| Formula | Space group | Case | Functional | Remark | Result |
|---|---|---|---|---|---|
| ThCs2Br6 | Fm-3m, #225 | - | HLE16 | - | average high-frequency dielectric constant 2.507; static refractive index n(0) averaged over directions 1.583; signed birefringence (nε − nω) 0.000 |
| ordered In0.5Al0.5As | P3m1, #156 | keeping the InAlP2 lattice | DFT (PBEsol) | doubtful | average high-frequency dielectric constant 10.63; static refractive index n(0) averaged over directions 3.260 |
| YGeNO2 | I212121, #24 | - | DFT (PBEsol) | doubtful | average high-frequency dielectric constant 6.114; static refractive index n(0) averaged over directions 2.473 |
| CdBaAsF | P4/nmm, #129 | under uniaxial strain of -0.75% in the [001] direction | DFT (PBEsol) | doubtful | average high-frequency dielectric constant 8.592; static refractive index n(0) averaged over directions 2.931 |